According to r2SCAN+rVV10, V2Se9 in C2/c has a maximum phonon frequency of 345 cm^-1, a centroid of the phonon DOS of 169 cm^-1, a Debye temperature from the mean phonon frequency of 324 K, a width of the widest forbidden frequency range between phonon bands of 75 cm^-1, a zero-point energy correction of 31.4 meV per atom and a constant-volume specific heat (Cv, 298 K) of 0.315 kJ/(kg K). At the DFT (r2SCAN) level, Sr2Np2O7 in No. 11 shows a maximum phonon frequency of 737 cm^-1, a highest zone-centre LO frequency of 722 cm^-1, a centroid of the phonon DOS of 287 cm^-1, a Debye temperature from the mean phonon frequency of 550 K, a width of the widest forbidden frequency range between phonon bands of 0 cm^-1 and a zero-point energy correction of 53.3 meV per atom.